First-principles data

[GGA-PBEsol] Nb2Ti2GeSi in P4mm: density of states within about 0.2 eV of the Fermi energy = 0.634 states/eV per atom
[BEEF-vdW] ZrAuCuIn in F-43m: density of states within about 0.2 eV of the Fermi energy = 0.393 states/eV per atom, average Fermi velocity = 6.040 10⁵ m/s, ħω_p (directional average) = 4.749 eV, orientation-averaged ρλ product = 14.37 10⁻¹⁶ Ω m²
[GGA-PBEsol] Ta4Mo in #166, uniaxial [11-20] strain of +2.25%, laterally clamped: density of states within about 0.2 eV of the Fermi energy = 1.084 states/eV per atom, strain energy = 8.055 meV/atom, stress along the uniaxial loading direction (positive for tension) = 6.512 GPa
[PBEsol+SOC] TaVPt6 in #65, under biaxial strain of +0.8% in the (001) plane: density of states within about 0.2 eV of the Fermi energy = 0.666 states/eV per atom, max. atomic spin moment m_s = 0.769 μB, magnitude of the largest atomic orbital magnetic moment = 0.019 μB
[HSEsol] LiB in #194: density of states within about 0.2 eV of the Fermi energy = 0.127 states/eV per atom
[SCAN+rVV10] CoSi2 in #140, at 1.5 GPa: density of states within about 0.2 eV of the Fermi energy = 0.310 states/eV per atom
[r²SCAN] SrMgZnGa2 in I-4m2, at 4 GPa: density of states within about 0.2 eV of the Fermi energy = 0.374 states/eV per atom
[optB88-vdW] ScHfMo4 in F-43m, at 10 GPa: density of states within about 0.2 eV of the Fermi energy = 0.729 states/eV per atom
[LDA+SOC] Ta5Ru in #123: density of states within about 0.2 eV of the Fermi energy = 0.746 states/eV per atom
[OFR2] AuPd2In in #123: density of states within about 0.2 eV of the Fermi energy = 0.189 states/eV per atom, average Fermi velocity = 6.213 10⁵ m/s
[HISS] Sc3C2 in #166, cell parameters taken from Sc3N2: density of states within about 0.2 eV of the Fermi energy = 0.238 states/eV per atom
[r²SCAN] SrPd2In5 in C2/m, on the lattice of SrCu2In5: density of states within about 0.2 eV of the Fermi energy = 0.294 states/eV per atom
[HSE] Mo2CrMn3 in R-3m, +1% biaxial strain in the (0001) plane: density of states within about 0.2 eV of the Fermi energy = 0.789 states/eV per atom, strain energy = -4.276 meV/atom, average in-plane stress (σ_xx + σ_yy)/2 (tensile > 0) = -0.027 GPa
[PBEsol+SOC] Hf2Pt3 in #139: density of states within about 0.2 eV of the Fermi energy = 0.454 states/eV per atom
[HSEsol] Fe2Co3Ge in #164: density of states within about 0.2 eV of the Fermi energy = 0.112 states/eV per atom, spin polarisation of the electronic states near the Fermi level = 99.88 %, max. atomic spin moment m_s = 3.295 μB
[vdW-DF-cx] ordered Sn0.3Si0.7 in #119, uniaxial [110] strain of -3% (remark: doubtful: the average over energy may be far from the value at the Fermi level itself, and can even change the other way): density of states within about 0.2 eV of the Fermi energy = 0.154 states/eV per atom
[GGA-PBEsol] Hf2TaCN in #160, cell parameters taken from Hf2ZrCN: density of states within about 0.2 eV of the Fermi energy = 0.259 states/eV per atom, ħω_p (directional average) = 2.997 eV, in-plane Drude plasma frequency = 2.723 eV, Drude plasma energy ħω_p along the c axis = 3.480 eV, orientation-averaged ρλ product = 24.89 10⁻¹⁶ Ω m², bulk resistivity × MFP, basal plane = 29.87 10⁻¹⁶ Ω m²
[r²SCAN] MgLaNi2Zn2 in P-3m1: density of states within about 0.2 eV of the Fermi energy = 0.449 states/eV per atom
[LDA] SrPtPdGa2 in #119: density of states within about 0.2 eV of the Fermi energy = 0.494 states/eV per atom
[r²SCAN] Hf3Ti2In in #65, at 3 GPa: density of states within about 0.2 eV of the Fermi energy = 1.111 states/eV per atom
[PBEsol+SOC] CoPdAg2In in #156, +2.4% biaxial strain in (0001), no Poisson relaxation: density of states within about 0.2 eV of the Fermi energy = 1.031 states/eV per atom, max. atomic spin moment m_s = 1.915 μB, magnitude of the largest atomic orbital magnetic moment = 0.185 μB
[r²SCAN+rVV10] YCuIn in #12: density of states within about 0.2 eV of the Fermi energy = 0.510 states/eV per atom
[HSE] VMoN2 in #58: density of states within about 0.2 eV of the Fermi energy = 0.369 states/eV per atom
[v2-sregTM] MnAl2 in P4/mmm: density of states within about 0.2 eV of the Fermi energy = 0.464 states/eV per atom, average Fermi velocity = 4.602 10⁵ m/s, spin polarisation of the electronic states near the Fermi level = -22.77 %, max. atomic spin moment m_s = 1.778 μB
[HISS] SrMg2In2 in #139: density of states within about 0.2 eV of the Fermi energy = 0.381 states/eV per atom
[GGA-PBEsol] TaNbCr4 in F-43m: density of states within about 0.2 eV of the Fermi energy = 1.084 states/eV per atom, modulus of rigidity (Hill average) = 76.08 GPa, VRH Young's modulus = 207.5 GPa, elastic constant C11 = 342.5 GPa, elastic constant C12 = 209.8 GPa, elastic constant C44 = 83.40 GPa
[HSE] AgAu5Cd2 in #139, cell parameters taken from AgAu5In2 (remark: doubtful: it relaxed to a cell whose proportions differ from the given one's by over 8%): density of states within about 0.2 eV of the Fermi energy = 0.232 states/eV per atom
[r²SCAN] Ti2PdCu in #123: density of states within about 0.2 eV of the Fermi energy = 1.295 states/eV per atom, average Fermi velocity = 2.541 10⁵ m/s
[LDA] ordered Mn2Ga0.5Al0.5 in #65: density of states within about 0.2 eV of the Fermi energy = 1.020 states/eV per atom
[r²SCAN] Hf2TaVC4 in Cmmm, on the lattice of Hf2TaNbC4: density of states within about 0.2 eV of the Fermi energy = 0.426 states/eV per atom
[r²SCAN] Nb3MoRu2 in Cmmm: density of states within about 0.2 eV of the Fermi energy = 0.680 states/eV per atom
[optB88-vdW] B1 NbC, uniaxial [111] strain of +1.5%: density of states within about 0.2 eV of the Fermi energy = 0.383 states/eV per atom, average Fermi velocity = 7.742 10⁵ m/s, strain energy = 3.159 meV/atom, stress along the uniaxial loading direction (positive for tension) = 6.090 GPa